Simulation summary

Calculations on the ruthenium dioxide (100) surface in P42/mnm, #136 (thickness t = 4.5 Å) with AM05 (remark: doubtful: it includes the strain energy of another functional's geometry) yield a surface energy per unit area of 1.6 J/m².

Calculations on the (110) surface of CrAu4 in I4/m (4.6 Å film) with RPBE (remark: doubtful: it includes the strain energy of another functional's geometry) yield a surface energy per unit area of 1.0 J/m².

Calculations on the ZrHfN (100) surface in Pmn21, #31 (thickness t = 6.6 Å) with DFT (PBE) yield a surface energy per unit area of 2.2 J/m².

With MACE-MPA-0 (machine-learned potential), we obtain for the (11-20) surface of Ag2TaNbO6 in R-3 (8.2 Å film) a surface energy per unit area of 0.8 J/m².

With DFT (PBEsol), we obtain for the Au5Li2 (110) surface in C2/m, #12 (thickness t = 8.0 Å) a surface energy per unit area of 1.2 J/m².

Calculations on the WTa2N3 (10-10) surface in P-62m, #189 (thickness t = 8.9 Å) with DFT (PBEsol) yield a surface energy per unit area of 2.8 J/m².

Calculations on the W5Mo (010) surface in Cmmm, #65 (thickness t = 6.7 Å) with MACE-MPA-0 (machine-learned potential) yield a surface energy per unit area of 3.2 J/m².

Calculations on the ordered Ge0.25Si0.75O2 (100) surface in Cmmm, #65 (thickness t = 9.1 Å) with PBEsol+D3(BJ) yield a surface energy per unit area of 2.0 J/m².